Calculated properties

With hybrid DFT (HSE06), we obtain for CaMgSeS (space group Amm2) (uniaxially strained by -1.2% along [010]) a longest distance from Ca to its first shell of neighbours of 3.049 Å and a mean transverse strain of 0.271 %. With DFT (r2SCAN), we obtain for CaCoOS (space group Cmc21) a longest distance from Ca to its first shell of neighbours of 2.273 Å. Calculations on SrCaPt2Ga (space group Imm2) (-1% (010) biaxial strain) with DFT (r2SCAN) yield a longest distance from Ca to its first shell of neighbours of 3.701 Å and a strain normal to the (010) plane of 0.676 %. With DFT (r2SCAN), we obtain for BaCaN4 (space group C2) (-3% biaxial strain in the (001) plane) a longest distance from Ca to its first shell of neighbours of 2.768 Å and a strain normal to the (001) plane of 2.901 %. With DFT (r2SCAN), we obtain for CaMg5Se6 (space group C2/m) (+1% (100) biaxial strain) a longest distance from Ca to its first shell of neighbours of 2.897 Å and a strain normal to the (100) plane of -0.569 %. With DFT (r2SCAN), we obtain for Ca4LaB3O10 (space group Cm) (at 7.5 gigapascals) a longest distance from Ca to its first shell of neighbours of 2.709 Å and a change in volume of -6.160 %. With DFT (r2SCAN), we obtain for calcium magnesium oxide (space group Pmmn) (+2.4% (001) biaxial strain) a longest distance from Ca to its first shell of neighbours of 2.393 Å and a strain normal to the (001) plane of -1.088 %. With DFT (r2SCAN), we obtain for ordered Sr0.5Ca0.5Sb2 (space group P-1) (+1% (001) biaxial strain) (remark: doubtful: two programs disagree under PBEsol) a longest distance from Ca to its first shell of neighbours of 4.203 Å. With DFT (r2SCAN), we obtain for two-layer pseudowollastonite (CaSiO3) (space group C2/c) (+1.2% uniaxial strain along [001]) a longest distance from Ca to its first shell of neighbours of 2.642 Å and a mean transverse strain of -0.440 %. Calculations on SrCa4O5 (space group C2/m) (+0.8% biaxial strain in the (001) plane) with DFT (r2SCAN) yield a longest distance from Ca to its first shell of neighbours of 2.472 Å and a strain normal to the (001) plane of -0.450 %. With DFT (r2SCAN), we obtain for SrCaN4 (space group C2) (+1% uniaxial strain along [010]) a longest distance from Ca to its first shell of neighbours of 2.804 Å and a mean transverse strain of -0.356 %. With hybrid DFT (HSE06), we obtain for CaAg2GeS4 (space group I222) a longest distance from Ca to its first shell of neighbours of 2.880 Å.